Simulation summary

formula  symmetry  case  theory  result
NiZr₄Ge  I422  neutral interstitial carbon atom, simulation box of 24 atoms  HSE06  DOS within ~0.4 eV of EF 0.743 states/eV per atom
Ni₁₀PdCo  Imm2  neutral nickel vacancy (site 4 of 7), simulation box of 36 atoms  PBEsol  DOS within ~0.4 eV of EF 1.496 states/eV per atom; spin polarisation of the electronic states near the Fermi level -68.03 %; total spin moment ms of the cell 24.91 μ_B; largest on-site spin moment 1.842 μ_B
VIr7  Fm-3m  neutral V-on-Ir antisite (next to 10 Ir and 2 V), 32-atom cell  OFR2  DOS within ~0.4 eV of EF 0.856 states/eV per atom
PdTe₄  P1̄  neutral interstitial hydrogen atom, simulation box of 30 atoms  r2SCAN+D3(BJ)  DOS within ~0.4 eV of EF 0.483 states/eV per atom